Computed values

InGaZnO4 (P2/m), Al on Ga's site next to a vacancy of O, Ga and Zn ordered in rows, charge 0, on the O site with 2 Ga at 1.88 to 2.15 Å and 2 Zn at 1.97 Å, atom: O with 1 Al at 1.76 Å, 2 Zn at 2.00 to 2.01 Å and 1 Ga at 2.23 Å, 1.8 Å from the defect
functional: HSE06 ΔSCF on r²SCAN geometries
remark: such values missed their lab check
O 1s binding energy shift with respect to the corresponding site in the pristine bulk: -0.05 eV
ΔEB(O 1s) relative to the perfect-crystal O site average: 0.02 eV